Calculated properties

crystal & symmetry & system & method & work function [eV] \\
\hline
Au$_2$Ga$_2$Sb (0001) surface & P6$_3$/mmc & 19.2 Å film & r2SCAN & 4.2 \\
Ru$_2$PtCuAl$_2$ (1 1 0) surface & P4/mmm & 8.5 Å film & vdW-DF-cx & 4.8 \\
Y$_2$Co$_2$Zn (1 0 0) surface & Immm & 6.1 Å film & PBEsol & 3.6 \\
Au$_2$In$_2$SnBi (11$\bar{2}$0) surface & R3m & 6.9 Å film & r2SCAN & 4.3 \\
Y$_2$RhSi$_2$ (1 0 0) surface & P4/mbm & 9.7 Å film & N12 & 3.1 \\
Mo$_3$Al$_8$ (1 0 0) surface & C2/m & 13.5 Å film & HSEsol & 4.1 \\
Ti2IrSi2 & P4/mbm & (100) surface, 12.2 Å film & PBEsol & 4.3 \\
Pd$_2$SnSe$_3$ (0001) surface & P$\bar{3}$m1 & 5.0 Å film & PBEsol & 4.2 \\
ordered Mg$_{0.6}$Zn$_{0.4}$ (1 0 0) surface & Immm & 6.6 Å film & PBEsol & 3.9 \\
CaRu$_2$GeAs (1 0 0) surface & I4mm & 8.4 Å film & r2SCAN+rVV10 & 4.3 \\
PdPt3Ge2 & Pmc21 & (010) surface, 15.2 Å film & r2SCAN & 4.9 \\
Ag$_2$CrO$_2$ & - & thin film exposing the (10$\bar{1}$0) face, about 10 Å thick, with Cu for the outermost Ag & r2SCAN & 4.6 \\